DFT results

[DD-RSH-CAM with spin-orbit coupling] Mg2Cd4Ge2Te3Se5 [P3m1]: calculated excess of the least direct gap over the band gap by DD-RSH-CAM = 0.24 eV
[DD-RSH-CAM] bixbyite Sc2O3: calculated excess of the least direct gap over the band gap by DD-RSH-CAM = 0.00 eV